{"formula": "Ag3Bi3ZrS8", "sg": "R-3m, no. 166", "xc": "r2SCAN", "volume per atom [A^3/atom]": 23.2}